DFT results

Si, substitutional Au complexed with substitutional Te (AuSi–TeSi), Q = 0, S = 1/2, point group ~Cs by DD-PBE0 on HSE06 geometries -> net spin on all the Au atoms 0.18 electrons, net spin on all the Si atoms 0.81 electrons, net spin on all the Te atoms 0.01 electrons
4H-SiC (P63mc), Au on Si's site, 4H polytype, charge 0, spin 3/2, on the hexagonal site of Si, about C3v symmetry by HSE06 -> net spin on all the Au atoms 0.61 electrons, net spin on all the C atoms 2.13 electrons, net spin on all the Si atoms 0.25 electrons
β-Ga2O3, Ga-site Au (AuGa), defect charge +1, S = 1/2, Ga position (6 × O, d_avg = 2.00 Å), ~C1 point symmetry by HSE06 -> net spin on all the Au atoms 0.39 electrons, net spin on all the Ga atoms 0.00 electrons, net spin on all the O atoms 0.61 electrons